Relaxed structures from a DFT study of the step O-H* + RuCp2 → O-Ru(C5H5)* + CpH on hydroxylated α-Al2O3(0001), with 15.3 bridging OH per nm²

They can include metastable forms, forms that only their symmetry keeps from distorting, and reference structures, such as a clean host or a free molecule. Many lattices were held, and may come from another functional. Learned potentials proposed many of the starting structures, and made any amorphous part.

A slab (49 Al, 5 C, 25 H, 84 O and 1 Ru atoms), relaxed in r2SCAN+rVV10 with the first 35 atoms held:
164
Lattice="12.5758 0 0 -6.2879 10.891 0 0 0 20" pbc="T T F"
Al 0.001 0 4.75
Al 8.085 1.556 4.75
Al 3.594 3.112 4.75
Al -0.897 4.668 4.75
Al 7.187 6.224 4.75
Al 2.696 7.78 4.75
Al -1.796 9.335 4.75
O 11.002 0.59 4.887
O 1.299 1.069 4.887
O 3.871 1.453 4.887
O 6.511 2.146 4.887
O 9.383 2.625 4.887
O -0.621 3.009 4.887
O 2.019 3.702 4.887
O 4.892 4.181 4.887
O 7.464 4.565 4.887
O -2.472 5.258 4.887
O 0.401 5.737 4.887
O 2.972 6.121 4.887
O 5.612 6.814 4.887
O -4.091 7.293 4.887
O -1.519 7.677 4.887
O 1.121 8.369 4.887
O 3.994 8.848 4.887
O 6.565 9.233 4.887
O -3.37 9.925 4.887
O -0.498 10.404 4.887
O 2.074 10.788 4.887
Al 5.39 1.038 5.752
Al 0.899 2.594 5.752
Al 8.984 4.149 5.752
Al 4.492 5.705 5.752
Al 0.001 7.261 5.752
Al -4.49 8.817 5.752
Al 3.594 10.373 5.752
Al 2.694 0.519 6.028
Al 10.781 2.077 6.03
Al 6.29 3.631 6.03
Al 1.795 5.186 6.028
Al -2.694 6.74 6.028
Al 5.391 8.299 6.03
Al 0.9 9.855 6.028
O 4.28 0.066 7.033
O 6.789 0.557 7.032
O 9.601 0.932 7.029
O -0.214 1.621 7.028
O 2.299 2.112 7.02
O 5.11 2.487 7.03
O 7.867 3.176 7.031
O 10.378 3.67 7.026
O 0.614 4.047 7.028
O 3.379 4.735 7.028
O 5.887 5.226 7.027
O 8.698 5.599 7.027
O -1.119 6.294 7.023
O 1.399 6.788 7.024
O 4.208 7.155 7.029
O 6.969 7.846 7.028
O -3.093 8.337 7.028
O -0.283 8.714 7.033
O 2.479 9.402 7.032
O 4.993 9.896 7.03
O -4.771 10.266 7.026
Al 0.007 0.002 7.904
Al 8.091 1.556 7.902
Al 3.594 3.106 7.892
Al -0.907 4.669 7.914
Al 7.186 6.221 7.9
Al 2.696 7.779 7.897
Al -1.801 9.334 7.899
Al -0.01 7.273 8.344
Al 5.392 1.033 8.361
Al 0.892 2.593 8.357
Al 8.982 4.15 8.363
Al 4.49 5.704 8.356
Al -4.494 8.818 8.356
Al 3.604 10.378 8.359
O 8.37 0.122 9.211
O 11.192 0.486 9.219
O 1.121 0.964 9.21
O 3.875 1.672 9.212
O 6.696 2.026 9.222
O 9.196 2.521 9.219
O -0.619 3.238 9.205
O 2.22 3.587 9.187
O 4.702 4.078 9.222
O 7.452 4.785 9.209
O -2.286 5.137 9.217
O 0.195 5.66 9.184
O 2.963 6.338 9.212
O 5.795 6.704 9.211
O 8.289 7.182 9.204
O -1.524 7.897 9.22
O 1.307 8.251 9.227
O 3.819 8.739 9.209
O 6.572 9.464 9.21
O -3.18 9.814 9.21
O -0.673 10.288 9.228
Al 2.703 0.514 10.143
Al 10.789 2.093 10.145
Al 6.288 3.625 10.14
Al 1.747 5.17 10.072
Al -2.721 6.714 10.12
Al 5.415 8.31 10.139
Al 0.926 9.85 10.12
Al -0.014 0.042 10.475
Al 8.068 1.574 10.471
Al 3.569 3.13 10.454
Al -0.86 4.692 10.519
Al 7.145 6.239 10.469
Al 2.733 7.788 10.463
Al -1.817 9.339 10.46
O 9.608 1.109 11.323
O 2.448 2.007 11.334
O 5.101 2.659 11.319
O 0.68 4.322 11.306
O 8.675 5.747 11.301
O 4.257 7.312 11.296
O -2.972 8.225 11.326
O 5.148 9.79 11.349
O -4.762 10.445 11.317
O 6.95 0.413 11.361
H 4.823 0.595 11.405
O -0.406 1.567 11.372
H 0.323 2.217 11.404
O 7.654 3.09 11.379
O -2.017 3.562 11.376
H 8.404 3.711 11.403
O 3.165 4.685 11.362
O 6.022 5.106 11.358
H 3.918 5.306 11.41
O -1.409 6.2 11.387
O 1.632 6.678 11.422
O 6.776 7.771 11.368
H 7.544 8.37 11.381
O -0.268 8.814 11.361
O 2.286 9.307 11.359
H 3.037 9.926 11.403
O -2.204 10.854 11.38
H -0.81 6.944 11.501
H 0.838 7.218 11.544
H 7.382 0.142 12.177
H 9.771 1.4 12.221
H 2.76 1.796 12.216
H 5.265 2.919 12.226
H -1.58 3.291 12.19
H 6.419 4.832 12.189
H 8.896 5.951 12.209
H 4.369 7.482 12.231
H -2.689 7.975 12.208
H -0.163 9.229 12.222
H 5.52 9.498 12.185
H -4.598 10.706 12.224
Ru 1.673 5.051 12.964
H 0.606 2.815 14.362
C 1.038 3.797 14.509
H -0.749 5.183 14.483
C 0.321 5.047 14.564
H 3.234 3.357 14.654
C 2.434 4.088 14.665
C 1.297 6.088 14.749
H 1.083 7.149 14.794
C 2.6 5.504 14.851
H 3.529 6.027 15.034

A slab (49 Al, 5 C, 25 H, 84 O and 1 Ru atoms), relaxed in rev-vdW-DF2 with the first 35 atoms held:
164
Lattice="12.5758 0 0 -6.2879 10.891 0 0 0 20" pbc="T T F"
Al 0.001 0 4.75
Al 8.085 1.556 4.75
Al 3.594 3.112 4.75
Al -0.897 4.668 4.75
Al 7.187 6.224 4.75
Al 2.696 7.78 4.75
Al -1.796 9.335 4.75
O 11.002 0.59 4.887
O 1.299 1.069 4.887
O 3.871 1.453 4.887
O 6.511 2.146 4.887
O 9.383 2.625 4.887
O -0.621 3.009 4.887
O 2.019 3.702 4.887
O 4.892 4.181 4.887
O 7.464 4.565 4.887
O -2.472 5.258 4.887
O 0.401 5.737 4.887
O 2.972 6.121 4.887
O 5.612 6.814 4.887
O -4.091 7.293 4.887
O -1.519 7.677 4.887
O 1.121 8.369 4.887
O 3.994 8.848 4.887
O 6.565 9.233 4.887
O -3.37 9.925 4.887
O -0.498 10.404 4.887
O 2.074 10.788 4.887
Al 5.39 1.038 5.752
Al 0.899 2.594 5.752
Al 8.984 4.149 5.752
Al 4.492 5.705 5.752
Al 0.001 7.261 5.752
Al -4.49 8.817 5.752
Al 3.594 10.373 5.752
Al -2.694 6.74 6.05
Al 2.694 0.52 6.05
Al 10.781 2.077 6.053
Al 6.29 3.631 6.052
Al 1.795 5.186 6.05
Al 5.392 8.299 6.052
Al 0.9 9.855 6.05
O 9.602 0.933 7.05
O -0.216 1.622 7.05
O 2.299 2.109 7.042
O 10.379 3.668 7.047
O 0.615 4.048 7.049
O 3.377 4.736 7.049
O 5.888 5.223 7.049
O 8.699 5.6 7.048
O -1.121 6.295 7.045
O 1.4 6.786 7.045
O 4.21 7.157 7.05
O 6.967 7.847 7.05
O -3.093 8.335 7.049
O -4.77 10.268 7.048
O 4.278 0.066 7.055
O 6.79 0.554 7.054
O 5.112 2.489 7.052
O 7.865 3.177 7.053
O -0.282 8.716 7.055
O 2.477 9.403 7.054
O 4.994 9.893 7.051
Al 0.008 0.002 7.935
Al 8.091 1.556 7.933
Al 3.594 3.106 7.923
Al -0.907 4.669 7.945
Al 7.186 6.221 7.93
Al 2.697 7.779 7.927
Al -1.801 9.334 7.93
Al 5.392 1.032 8.394
Al 0.892 2.593 8.389
Al 8.98 4.149 8.396
Al 4.49 5.704 8.388
Al -0.01 7.273 8.376
Al -4.493 8.818 8.388
Al 3.605 10.377 8.391
O -0.62 3.237 9.249
O 2.219 3.59 9.23
O 0.195 5.659 9.229
O 8.291 7.181 9.248
O 8.37 0.12 9.254
O 11.192 0.488 9.264
O 1.124 0.964 9.253
O 3.874 1.67 9.256
O 6.695 2.027 9.267
O 9.198 2.52 9.263
O 4.704 4.077 9.267
O 7.45 4.783 9.253
O -2.287 5.137 9.262
O 2.963 6.337 9.255
O 5.794 6.706 9.255
O -1.525 7.895 9.265
O 1.307 8.252 9.271
O 3.822 8.739 9.253
O 6.572 9.463 9.255
O -3.18 9.816 9.254
O -0.67 10.286 9.273
Al 1.747 5.171 10.126
Al 2.705 0.514 10.197
Al 10.79 2.093 10.197
Al 6.288 3.623 10.194
Al -2.722 6.712 10.173
Al 5.417 8.311 10.193
Al 0.929 9.849 10.171
Al -0.014 0.045 10.536
Al 8.068 1.574 10.532
Al 3.567 3.132 10.515
Al 7.142 6.239 10.53
Al 2.735 7.787 10.522
Al -1.817 9.338 10.519
Al -0.862 4.692 10.582
O 6.939 0.412 11.43
O 9.611 1.092 11.389
O -0.399 1.578 11.442
O 2.435 2.009 11.401
O 5.103 2.642 11.386
O 7.659 3.096 11.449
O -2.031 3.563 11.445
O 0.685 4.308 11.373
O 3.171 4.695 11.432
O 6.008 5.106 11.427
O 8.675 5.728 11.367
O 4.262 7.296 11.363
O 6.783 7.778 11.439
O -2.988 8.227 11.393
O -0.265 8.793 11.434
O 2.293 9.313 11.428
O 5.136 9.792 11.42
O -4.76 10.431 11.385
H 4.839 0.609 11.476
H 0.339 2.237 11.469
H 8.418 3.727 11.473
H 3.933 5.326 11.479
O -1.411 6.205 11.46
O 1.621 6.68 11.489
H 7.563 8.381 11.451
H 3.055 9.939 11.471
O -2.197 10.859 11.45
H -0.808 6.961 11.573
H 0.824 7.237 11.61
H 7.381 0.133 12.25
H 9.775 1.392 12.296
H 2.758 1.794 12.29
H 5.267 2.914 12.301
H -1.587 3.283 12.265
H 6.415 4.827 12.264
H 8.899 5.948 12.282
H 4.369 7.483 12.307
H -2.696 7.972 12.283
H -0.16 9.216 12.303
H 5.522 9.493 12.26
H -4.595 10.705 12.299
Ru 1.673 5.059 13.035
H 0.588 2.818 14.447
C 1.028 3.807 14.588
C 0.313 5.065 14.637
H -0.765 5.205 14.557
H 3.234 3.354 14.745
C 2.431 4.094 14.746
C 1.297 6.107 14.822
C 2.602 5.516 14.929
H 1.084 7.177 14.871
H 3.539 6.039 15.117

A slab (49 Al, 5 C, 25 H, 84 O and 1 Ru atoms), relaxed in PBEsol with the first 35 atoms held:
164
Lattice="12.5758 0 0 -6.2879 10.891 0 0 0 20" pbc="T T F"
Al 0.001 0 4.75
Al 8.085 1.556 4.75
Al 3.594 3.112 4.75
Al -0.897 4.668 4.75
Al 7.187 6.224 4.75
Al 2.696 7.78 4.75
Al -1.796 9.335 4.75
O 11.002 0.59 4.887
O 1.299 1.069 4.887
O 3.871 1.453 4.887
O 6.511 2.146 4.887
O 9.383 2.625 4.887
O -0.621 3.009 4.887
O 2.019 3.702 4.887
O 4.892 4.181 4.887
O 7.464 4.565 4.887
O -2.472 5.258 4.887
O 0.401 5.737 4.887
O 2.972 6.121 4.887
O 5.612 6.814 4.887
O -4.091 7.293 4.887
O -1.519 7.677 4.887
O 1.121 8.369 4.887
O 3.994 8.848 4.887
O 6.565 9.233 4.887
O -3.37 9.925 4.887
O -0.498 10.404 4.887
O 2.074 10.788 4.887
Al 5.39 1.038 5.752
Al 0.899 2.594 5.752
Al 8.984 4.149 5.752
Al 4.492 5.705 5.752
Al 0.001 7.261 5.752
Al -4.49 8.817 5.752
Al 3.594 10.373 5.752
Al 2.694 0.52 6.042
Al 10.781 2.077 6.044
Al 6.29 3.631 6.043
Al 1.795 5.186 6.042
Al -2.694 6.74 6.041
Al 5.392 8.299 6.043
Al 0.9 9.855 6.041
O 4.279 0.067 7.044
O 6.788 0.554 7.044
O 9.603 0.932 7.04
O -0.215 1.623 7.04
O 2.298 2.11 7.033
O 5.112 2.487 7.042
O 7.865 3.177 7.042
O 10.377 3.668 7.038
O 0.616 4.047 7.04
O 3.377 4.736 7.04
O 5.886 5.223 7.039
O 8.7 5.599 7.038
O -1.12 6.295 7.036
O 1.398 6.786 7.036
O 4.21 7.155 7.04
O 6.968 7.848 7.039
O -3.094 8.335 7.039
O -0.281 8.714 7.044
O 2.478 9.404 7.044
O 4.993 9.894 7.041
O -4.769 10.267 7.037
Al 0.009 0.002 7.921
Al 8.091 1.555 7.918
Al 3.594 3.106 7.909
Al -0.907 4.668 7.932
Al 7.186 6.22 7.915
Al 2.697 7.779 7.912
Al -1.801 9.333 7.914
Al 5.391 1.032 8.378
Al 0.892 2.595 8.375
Al 8.981 4.149 8.379
Al 4.488 5.704 8.373
Al -0.01 7.271 8.36
Al -4.494 8.818 8.371
Al 3.606 10.377 8.375
O 8.371 0.122 9.232
O 11.192 0.487 9.244
O 1.122 0.965 9.233
O 3.875 1.672 9.235
O 6.695 2.024 9.247
O 9.196 2.52 9.242
O -0.618 3.24 9.23
O 2.218 3.59 9.214
O 4.7 4.078 9.247
O 7.45 4.784 9.23
O -2.286 5.135 9.241
O 0.194 5.659 9.212
O 2.962 6.339 9.236
O 5.794 6.704 9.234
O 8.287 7.181 9.226
O -1.526 7.896 9.242
O 3.821 8.738 9.232
O 6.572 9.465 9.232
O -3.18 9.814 9.232
O 1.309 8.25 9.25
O -0.672 10.284 9.252
Al 1.746 5.173 10.11
Al -2.726 6.712 10.143
Al 0.929 9.849 10.141
Al 2.705 0.514 10.17
Al 10.789 2.095 10.171
Al 6.287 3.623 10.165
Al 5.418 8.311 10.165
Al -0.015 0.045 10.51
Al 8.066 1.574 10.506
Al 3.566 3.134 10.49
Al 7.14 6.238 10.504
Al 2.736 7.788 10.496
Al -1.819 9.337 10.491
Al -0.863 4.697 10.559
O 8.675 5.724 11.334
O 4.264 7.292 11.33
O 6.946 0.402 11.404
H 4.839 0.612 11.433
O 9.61 1.094 11.36
O -0.401 1.579 11.411
O 2.44 2.003 11.375
H 0.342 2.237 11.429
O 5.103 2.64 11.355
O 7.657 3.098 11.418
O -2.023 3.559 11.42
H 8.416 3.733 11.426
O 0.683 4.317 11.358
O 3.166 4.698 11.408
O 6.016 5.098 11.402
H 3.925 5.339 11.446
O -1.415 6.215 11.427
O 6.783 7.78 11.407
O -2.989 8.224 11.363
H 7.57 8.379 11.408
O -0.264 8.784 11.398
O 2.293 9.316 11.397
O 5.142 9.785 11.392
H 3.059 9.943 11.429
O -4.759 10.431 11.353
O -2.198 10.859 11.418
O 1.622 6.682 11.463
H -0.812 6.979 11.511
H 0.823 7.246 11.573
H 7.434 0.092 12.188
H 2.803 1.766 12.243
H -1.541 3.256 12.211
H 6.468 4.789 12.206
H 8.91 5.958 12.242
H -2.663 7.941 12.232
H 5.569 9.458 12.203
H 9.771 1.426 12.256
H 5.27 2.94 12.26
H 4.372 7.492 12.27
H -0.155 9.224 12.259
H -4.593 10.725 12.259
Ru 1.681 5.081 12.998
H 0.602 2.865 14.434
H -0.734 5.263 14.534
C 1.05 3.854 14.555
C 0.346 5.115 14.6
H 3.253 3.384 14.684
C 2.455 4.132 14.689
C 2.641 5.553 14.849
C 1.34 6.15 14.756
H 1.136 7.223 14.795
H 3.586 6.072 15.017
